Simulation summary

r2SCAN gives tetragonal LiAu3 [P4/mmm, no. 123] (lattice parameters set to Au3Zn values) a resistivity times mean free path, ρλ (along c) of 9.611 10⁻¹⁶ Ω m².